Computed values

1. Mg2ScCr3S8 in R-3m, at 300 K: r2SCAN meta-GGA lattice thermal conductivity 15 W/(m K), isotopically pure lattice thermal conductivity 15 W/(m K), lattice thermal conductivity in 100 nm grains 6.9 W/(m K), lattice thermal diffusivity 8.1 mm²/s, isochoric heat capacity 1.87 MJ/(m³ K), heat capacity weighted anharmonic linewidth percent of frequency 0.66
2. La$_2$CuInS$_5$ in No. 62, at 300 K: r2SCAN meta-GGA lattice thermal conductivity 1.3 W/(m K), isotopically pure lattice thermal conductivity 1.3 W/(m K), lattice thermal conductivity in 100 nm grains 1.0 W/(m K), lattice thermal diffusivity 0.71 mm²/s, isochoric heat capacity 1.79 MJ/(m³ K), heat capacity weighted anharmonic linewidth percent of frequency 4.6
3. Ca$_2$Sc$_2$Si$_2$O in No. 139, at 300 K: r2SCAN meta-GGA (remark: metallic, and in good metals electrons carry most of the heat; the lattice part leaves out scattering by electrons, so may be too high) lattice thermal conductivity (a) 10 W/(m K), lattice thermal conductivity (b) 10 W/(m K), lattice thermal conductivity (c) 4.1 W/(m K)
4. Cr2SnTeO8 in Cmmm, at 300 K: r2SCAN+U lattice thermal conductivity 35 W/(m K), isotopically pure lattice thermal conductivity 37 W/(m K), lattice thermal conductivity in 100 nm grains 18 W/(m K), lattice thermal diffusivity 13 mm²/s, isochoric heat capacity 2.72 MJ/(m³ K), heat capacity weighted anharmonic linewidth percent of frequency 0.64
5. AgAlSnTe$_4$ in No. 82, at 600 K: r2SCAN+rVV10 lattice thermal conductivity (a) 0.97 W/(m K), lattice thermal conductivity (b) 0.97 W/(m K), lattice thermal conductivity (c) 1.1 W/(m K)
6. SrMgNi(PO4)2 in P-1, at 600 K: r2SCAN+U lattice thermal conductivity 1.7 W/(m K), isotopically pure lattice thermal conductivity 1.7 W/(m K), lattice thermal conductivity in 100 nm grains 1.5 W/(m K), lattice thermal diffusivity 0.54 mm²/s, isochoric heat capacity 3.10 MJ/(m³ K), heat capacity weighted anharmonic linewidth percent of frequency 5.9
7. LaCoTeO$_6$ in No. 149, at 600 K: r2SCAN+U lattice thermal conductivity (a) 5.0 W/(m K), lattice thermal conductivity (b) 5.0 W/(m K), lattice thermal conductivity (c) 4.0 W/(m K)
8. Na4Al3Ge3O12Br in P-43n, at 300 K: r2SCAN meta-GGA lattice thermal conductivity 3.8 W/(m K), isotopically pure lattice thermal conductivity 3.8 W/(m K), lattice thermal conductivity in 100 nm grains 2.2 W/(m K), lattice thermal diffusivity 2.0 mm²/s, isochoric heat capacity 1.86 MJ/(m³ K), heat capacity weighted anharmonic linewidth percent of frequency 2.4